transition-state theory on HSE06-D3(BJ)//r2SCAN+rVV10 run on a-SiO2 slab with 4.1 surface OH per nm², reaction O-H* + Ru(EtCp)2 → O-Ru(EtCp)* + EtCpH (Ru(EtCp)2 = bis(ethylcyclopentadienyl)ruthenium) at a full inhibitor layer of (diethylamino)trimethylsilane (bound by SiMe3(NEt2) + H* → SiC3H9* + C4H11N; 2.8 per nm²), less one molecule per cell,, 1.45 nm² cell, gas at 10 Pa (remark: not checked against measurements; one patch of a glass that a learned potential made; the slab has a lower form; with estimated vibrations) finished: log10(net TOF / s⁻¹) at 150 °C, without competing reactions = -25.1, log10(net TOF / s⁻¹) at 250 °C, without competing reactions = -20.9, log10(net TOF / s⁻¹) at 350 °C, without competing reactions = -18.1